Q: What does HSE06 hybrid DFT give for Ca2BiBr (space group R-3m, No. 166) (+1% uniaxial deformation along [0001])?
A: The mean transverse normal strain is -0.206 %.

Q: What does r2SCAN meta-GGA give for Hf2RhAu3 (space group P4mm, No. 99) (-1% uniaxial deformation along [110])?
A: The mean transverse normal strain is 0.249 %.

Q: What does r2SCAN+D3(BJ) give for ZrSn2S3Se3 (space group P3m1, No. 156) (-0.75% uniaxial deformation along [11-20])?
A: The mean transverse normal strain is 0.180 %.

Task: estimate the r2SCAN meta-GGA result for rutile germanium dioxide (+1% uniaxial deformation along [001]).
Answer: mean transverse normal strain -0.335 %

Q: What does r2SCAN+D3(BJ) give for rhombohedral bismuth telluride (-2.4% uniaxial deformation along [1-100])?
A: The mean transverse normal strain is 0.816 %.

Task: estimate the HSE06 hybrid DFT result for silver aluminum selenide (space group P3m1, No. 156) (+0.5% uniaxial deformation along [1-100]).
Answer: mean transverse normal strain -0.132 %

Task: estimate the r2SCAN+D3(BJ) result for Nb2S (space group P4/nmm, No. 129) (+3% uniaxial deformation along [110]).
Answer: mean transverse normal strain -0.790 %

Task: estimate the r2SCAN meta-GGA result for MgCdS2 (space group R3m, No. 160) (+1% uniaxial deformation along [0001]).
Answer: mean transverse normal strain -0.296 %

Q: What does r2SCAN meta-GGA give for Cd2SeTe (space group P-4m2, No. 115) (-1.5% uniaxial deformation along [001])?
A: The mean transverse normal strain is 0.612 %.

Task: estimate the HSE06 hybrid DFT result for InGaAsP (space group P-4m2, No. 115) (+0.75% uniaxial deformation along [001]).
Answer: mean transverse normal strain -0.243 %

Q: What does HSE06 hybrid DFT give for LiScSn2O6 (space group R3, No. 146) (-1.2% uniaxial deformation along [0001])?
A: The mean transverse normal strain is 0.299 %.

Task: estimate the r2SCAN meta-GGA result for Ir2Ni (space group P-3m1, No. 164) (-2% uniaxial deformation along [11-20]).
Answer: mean transverse normal strain 0.510 %